Computed values

Formula & Symmetry & System & Theory & Remark & Formation energy [eV] \\
\hline
tau-Ni$_{23}$B$_6$ & - & neutral nickel interstitial (Ni$_{\mathrm{i}}$), 29-site supercell, μ_B at the B-rich limit & PBE & - & 1.41 \\
ordered Sn$_{0.125}$Si$_{0.375}$Ge$_{0.5}$ & P-43m & neutral tin monovacancy (V$_{\mathrm{Sn}}$), 32-atom supercell, referenced to the pure elements & BLYP & - & 2.13 \\
Mg$_2$GaVP$_4$ & I-4 & neutral gallium-on-vanadium antisite defect (Ga$_{\mathrm{V}}$), 32-atom supercell, referenced to the pure elements & LDA & doubtful: it includes the strain energy of another functional's geometry & 0.83 \\
HfTe$_2$ & P-3m1 & neutral interstitial oxygen atom (O$_{\mathrm{i}}$), 27-site supercell, μ_Hf at the Hf-rich limit & PBE+D3(BJ) & doubtful & -2.27 \\